DFT results

Formula & Symmetry & Case & Functional & Remark & Formation energy [eV] \\
\hline
Ba3Sc2TaO9 & No. 164 & neutral Ba-on-Sc antisite, pure-element reservoirs, 30-atom supercell & SevenNet-0 (machine-learned potential) & - & 5.55 \\
La2Ni3P4 & No. 115 & neutral P-site vacancy (3-fold site), pure-element reservoirs, 36-atom supercell & HSE06 hybrid DFT & doubtful: it includes the strain energy of another functional's geometry & 1.99 \\
Ca5Pd2Ge & No. 69 & neutral Ca-on-Pd antisite (site 2 of 2), pure-element reservoirs, 32-atom supercell & DFT (PBEsol) & doubtful: a label or description may not fit the structure that was computed & 3.20 \\
Zr4AuIn3 & No. 123 & neutral In-site vacancy (site 1 of 2), pure-element reservoirs, 32-atom supercell & DFT (PBEsol) & - & 2.57 \\
Au4Ag3Bi & Pmma & neutral Au-on-Ag antisite (site 1 of 3), 32-atom cell, from the pure elements & AM05 & doubtful: it includes the strain energy of another functional's geometry & 0.05 \\
ZrIrCuAl & No. 216 & neutral Al-on-Zr antisite, pure-element reservoirs, 32-atom supercell & r2SCAN meta-GGA & - & 0.41 \\
Ga6NP2As3 & No. 5 & neutral As-on-P antisite (site 2 of 2), pure-element reservoirs, 36-atom supercell & r2SCAN meta-GGA & doubtful: it includes the strain energy of another functional's geometry & 0.31 \\
Mo3Re2S7Te3 & No. 8 & neutral S-site vacancy (site 4 of 7), pure-element reservoirs, 30-atom supercell & r2SCAN-L & doubtful: it includes the strain energy of another functional's geometry & 2.12 \\